Computed values

| Compound | Case | Functional | Remark | Shortest Al–P bond length between adsorbate and surface [angstrom] | Shortest Al–Rh bond length between adsorbate and surface [angstrom] | Nearest-neighbor distance from adsorbate Al to surface Al [angstrom] | d(Al–C) in the adsorbate [angstrom] | d(C–H) in the adsorbate [angstrom] |
|---|---|---|---|---|---|---|---|---|
| Al(CH3) adsorbed on the P-precovered (5.9 nm⁻²), Al/Rh-terminated RhAl(110) surface | surface cell area 1.01 nm² | rev-vdW-DF2 | the surface itself rearranges | 2.43 | 2.68 | 2.87 | 1.97 | 1.10 |